Relaxed structures from a DFT study of the reaction Ta(NtBu)(NEt2)3 → Ta(NtBu)(NEt2)2* + NEt2* (dissociative adsorption) on bare TiN(100)

They can include metastable forms and reference structures, such as a clean host or a free molecule. Learned potentials proposed many of the starting structures, and made any amorphous part.

A slab (C16H39N56TaTi52), relaxed in r2SCAN+rVV10 with the first 52 atoms held:
164
Lattice="10.77 0 0 0 10.77 0 0 0 27.5" pbc="T T F"
N 0 0 6
Ti 2.071 0.414 6
N 4.142 0.828 6
Ti 6.213 1.243 6
N 8.285 1.657 6
Ti 10.356 2.071 6
N 1.657 2.485 6
Ti 3.728 2.9 6
N 5.799 3.314 6
Ti 7.87 3.728 6
N 9.941 4.142 6
Ti 1.243 4.557 6
N 3.314 4.971 6
Ti 5.385 5.385 6
N 7.456 5.799 6
Ti 9.527 6.213 6
N 0.828 6.628 6
Ti 2.9 7.042 6
N 4.971 7.456 6
Ti 7.042 7.87 6
N 9.113 8.285 6
Ti 0.414 8.699 6
N 2.485 9.113 6
Ti 4.557 9.527 6
N 6.628 9.941 6
Ti 8.699 10.356 6
Ti 0 0 8.112
N 2.071 0.414 8.112
Ti 4.142 0.828 8.112
N 6.213 1.243 8.112
Ti 8.285 1.657 8.112
N 10.356 2.071 8.112
Ti 1.657 2.485 8.112
N 3.728 2.9 8.112
Ti 5.799 3.314 8.112
N 7.87 3.728 8.112
Ti 9.941 4.142 8.112
N 1.243 4.557 8.112
Ti 3.314 4.971 8.112
N 5.385 5.385 8.112
Ti 7.456 5.799 8.112
N 9.527 6.213 8.112
Ti 0.828 6.628 8.112
N 2.9 7.042 8.112
Ti 4.971 7.456 8.112
N 7.042 7.87 8.112
Ti 9.113 8.285 8.112
N 0.414 8.699 8.112
Ti 2.485 9.113 8.112
N 4.557 9.527 8.112
Ti 6.628 9.941 8.112
N 8.699 10.356 8.112
N 0.008 0.005 10.243
Ti 2.109 0.42 10.212
Ti 6.171 1.239 10.216
N 8.283 1.659 10.235
Ti 10.381 2.101 10.234
N 5.797 3.31 10.246
Ti 7.905 3.732 10.231
Ti 5.356 5.366 10.236
N 7.45 5.795 10.23
Ti 9.537 6.187 10.208
N 0.831 6.62 10.238
Ti 2.904 7.016 10.232
N 4.969 7.455 10.233
Ti 7.041 7.868 10.223
N 9.112 8.283 10.231
Ti 0.415 8.695 10.232
N 2.487 9.107 10.231
Ti 4.553 9.553 10.211
N 6.629 9.942 10.227
Ti 8.696 10.367 10.216
N 4.144 0.83 10.267
N 1.659 2.49 10.258
Ti 3.708 2.891 10.258
N 9.944 4.146 10.262
Ti 1.236 4.542 10.349
N 3.308 4.961 10.276
Ti 8.304 1.656 12.215
Ti 5.793 3.303 12.227
Ti 7.446 5.809 12.217
Ti 0.804 6.712 12.229
Ti 4.989 7.454 12.218
Ti 9.095 8.293 12.218
Ti 2.496 9.113 12.219
Ti 6.645 9.936 12.221
Ti 10.753 10.732 12.235
N 6.229 1.242 12.34
N 10.337 2.036 12.33
Ti 1.689 2.382 12.318
N 9.517 6.24 12.316
N 4.567 9.498 12.29
N 2.087 0.386 12.392
N 3.756 2.871 12.407
N 7.854 3.724 12.362
N 1.232 4.561 12.437
Ti 3.33 5.034 12.404
N 5.394 5.385 12.383
N 2.899 7.059 12.358
N 7.043 7.874 12.392
N 0.409 8.704 12.412
N 8.702 10.36 12.377
Ti 9.884 4.173 12.504
Ti 4.204 0.765 12.609
H 7.359 0.1 14.52
Ta 1.227 3.951 14.479
N 10.09 4.31 14.532
N 4.462 0.37 14.56
H 5.528 6.349 14.625
H 8.034 6.263 14.607
H 7.388 3.822 14.671
H 4.461 9.028 14.692
N 2.941 5.203 14.785
H 1.309 6.533 14.788
H 2.885 9.802 14.772
H 0.701 0.434 14.866
H 5.793 1.919 14.921
H 2.857 7.327 14.904
H 10.102 1.532 15.064
H 4.668 4.067 15.051
C 3.931 9.904 15.117
C 2.309 6.448 15.263
H 9.556 6.775 15.335
C 5.526 0.95 15.355
C 6.797 0.098 15.461
C 0.252 1.191 15.546
C 4.176 4.917 15.536
C 8.693 6.116 15.469
N 1.138 2.333 15.632
C 7.952 3.716 15.598
C 9.159 4.662 15.615
C 5.159 6.076 15.616
H 3.204 2.67 15.704
H 8.294 2.68 15.672
H 6.572 9.828 15.708
H 2.736 1.058 16.032
H 4.73 6.962 16.083
H 7.468 0.486 16.232
C 2.44 2.084 16.235
H 6.019 5.775 16.213
H 5.17 1.171 16.375
H 7.288 3.912 16.444
H 8.142 6.442 16.355
H 3.943 4.594 16.561
C 3.936 9.724 16.639
H 9.986 10.452 16.671
C 2.112 6.518 16.774
C 10.692 0.495 16.861
H 3.407 8.801 16.878
C 9.805 4.536 17.002
H 1.424 7.325 17.032
H 4.947 9.635 17.04
H 10.244 3.549 17.139
H 10.587 5.282 17.134
H 1.7 5.583 17.154
H 3.44 10.529 17.179
H 0.81 0.058 17.322
H 3.05 6.695 17.301
H 10.237 1.184 17.576
C 2.52 2.418 17.721
H 9.054 4.706 17.778
H 2.26 3.465 17.894
H 3.534 2.255 18.097
H 1.834 1.811 18.312

A slab (C16H39N56TaTi52), relaxed in r2SCAN+rVV10 with the first 52 atoms held:
164
Lattice="10.77 0 0 0 10.77 0 0 0 27.5" pbc="T T F"
N 0 0 6
Ti 2.071 0.414 6
N 4.142 0.828 6
Ti 6.214 1.243 6
N 8.285 1.657 6
Ti 10.356 2.071 6
N 1.657 2.485 6
Ti 3.728 2.9 6
N 5.799 3.314 6
Ti 7.87 3.728 6
N 9.942 4.142 6
Ti 1.243 4.557 6
N 3.314 4.971 6
Ti 5.385 5.385 6
N 7.456 5.799 6
Ti 9.527 6.214 6
N 0.828 6.628 6
Ti 2.9 7.042 6
N 4.971 7.456 6
Ti 7.042 7.87 6
N 9.113 8.285 6
Ti 0.414 8.699 6
N 2.485 9.113 6
Ti 4.557 9.527 6
N 6.628 9.942 6
Ti 8.699 10.356 6
Ti 0 0 8.112
N 2.071 0.414 8.112
Ti 4.142 0.828 8.112
N 6.214 1.243 8.112
Ti 8.285 1.657 8.112
N 10.356 2.071 8.112
Ti 1.657 2.485 8.112
N 3.728 2.9 8.112
Ti 5.799 3.314 8.112
N 7.87 3.728 8.112
Ti 9.942 4.142 8.112
N 1.243 4.557 8.112
Ti 3.314 4.971 8.112
N 5.385 5.385 8.112
Ti 7.456 5.799 8.112
N 9.527 6.214 8.112
Ti 0.828 6.628 8.112
N 2.9 7.042 8.112
Ti 4.971 7.456 8.112
N 7.042 7.87 8.112
Ti 9.113 8.285 8.112
N 0.414 8.699 8.112
Ti 2.485 9.113 8.112
N 4.557 9.527 8.112
Ti 6.628 9.942 8.112
N 8.699 10.356 8.112
N 10.769 0 10.218
Ti 2.069 0.387 10.234
N 4.142 0.822 10.237
Ti 6.211 1.264 10.211
N 8.282 1.657 10.227
Ti 10.346 2.069 10.218
N 1.663 2.484 10.229
Ti 3.769 2.906 10.218
Ti 7.829 3.719 10.228
N 9.935 4.139 10.234
Ti 1.254 4.572 10.215
Ti 5.38 5.381 10.243
N 7.453 5.796 10.23
Ti 9.526 6.209 10.215
Ti 7.007 7.857 10.226
N 9.109 8.284 10.234
Ti 0.441 8.702 10.217
Ti 4.536 9.505 10.247
N 6.622 9.943 10.238
Ti 8.705 10.361 10.229
N 5.799 3.314 10.264
N 3.316 4.978 10.259
N 0.839 6.632 10.263
N 4.972 7.452 10.26
N 2.483 9.113 10.273
Ti 2.921 7.064 10.404
Ti 10.749 0.016 12.229
Ti 4.155 0.835 12.226
Ti 8.283 1.654 12.226
Ti 1.636 2.474 12.203
Ti 9.95 4.124 12.221
Ti 7.467 5.788 12.224
Ti 9.101 8.295 12.214
Ti 6.647 9.948 12.221
N 6.217 1.215 12.316
Ti 3.327 4.881 12.258
Ti 0.748 6.6 12.272
N 0.376 8.697 12.324
N 2.068 0.443 12.362
N 10.353 2.078 12.381
N 3.727 2.895 12.367
N 7.877 3.722 12.369
N 1.234 4.539 12.362
N 5.396 5.376 12.372
N 9.526 6.209 12.392
Ti 5.055 7.479 12.385
N 7.074 7.882 12.354
Ti 2.419 9.194 12.413
N 4.559 9.543 12.367
N 8.693 10.357 12.389
N 2.915 7.048 12.5
Ti 5.828 3.294 12.571
H 10.493 10.514 14.365
H 7.778 6.325 14.463
Ta 2.988 7.19 14.506
H 1.276 0.661 14.579
H 8.324 1.49 14.629
H 4.013 2.135 14.608
N 5.886 3.017 14.551
H 1.967 4.038 14.678
N 5.062 7.573 14.697
N 2.131 8.855 14.666
H 7.733 3.908 14.842
H 6.483 9.139 14.786
H 4.791 9.63 14.763
H 5.327 1.021 14.999
H 10.584 5.267 14.977
H 5.478 5.524 14.976
H 10.294 8.255 15.039
C 0.544 0.008 15.051
C 4.966 2.06 15.145
C 5.479 8.904 15.189
C 7.094 3.176 15.339
C 5.78 6.483 15.409
C 7.302 6.583 15.415
C 7.912 1.9 15.561
H 10.503 3.592 15.566
C 1.706 4.468 15.648
C 1.195 9.503 15.602
C 0.187 4.573 15.738
H 7.66 7.583 15.661
N 2.39 5.75 15.76
H 0.048 0.555 15.856
H 7.323 1.1 16.016
C 0.049 8.544 15.954
H 8.763 2.104 16.216
H 7.703 5.891 16.158
H 6.859 3.596 16.332
H 2.077 3.772 16.409
H 0.417 7.633 16.424
H 5.457 6.476 16.458
C 4.675 2.275 16.628
H 10.105 9.025 16.631
H 2.802 10.549 16.598
H 10.62 4.932 16.714
C 5.52 9.076 16.703
H 4.391 3.312 16.798
H 3.849 1.637 16.949
C 1.954 9.919 16.87
H 5.7 10.129 16.936
C 2.511 6.258 17.13
H 2.992 7.249 17.071
H 6.304 8.489 17.182
H 4.565 8.803 17.156
H 5.533 2.05 17.265
H 2.332 9.052 17.41
H 1.305 10.478 17.549
H 1.522 6.446 17.572
H 4.328 5.226 17.73
C 3.322 5.41 18.104
H 2.846 4.447 18.293
H 3.399 5.933 19.06
